First-principles data

Crystal	System	Theory	Remark	Result
bilayer of GaSe-type GaInTe2 (Te-Ga-In-Te from the bottom) sliding from AbbA BccB to AbbA CaaC stacking	stacking sequence read from the bottom up, capital letters denote anions	DFT (LDA)	not checked against measurements	peak interlayer shear stress (out of AbbA BccB stacking) 419 MPa
bilayer of GaSe-type Ga2SeTe (Te-Ga-Ga-Se from the bottom) on ZrSe2 sliding from AbC AccA to AbC BaaB stacking	stacking order: bottom → top, anions: uppercase, in-plane lattices: strained to match	r2SCAN+rVV10	not checked against measurements; rough, as the gap is nearly or fully closed; the shear stress is rough	critical interlayer shear stress to slide out of AbC AccA stacking 362 MPa
bilayer of H-WSTe (S-W-Te from the bottom) on H-WSTe (Te-W-S from the bottom) sliding from AbA BaB to AbA CbC stacking	stacking sequence read from the bottom up, capital letters denote anions	r2SCAN+rVV10	not checked against measurements	ideal interlayer shear strength for sliding from AbA BaB stacking 386 MPa
bilayer of GaSe-type In2SeTe (Se-In-In-Te from the bottom) sliding from AbbA BaaB to AbbA CbbC stacking	stacking sequence read from the bottom up, capital letters denote anions	DFT (LDA)	not checked against measurements	peak interlayer shear stress (out of AbbA CbbC stacking) 478 MPa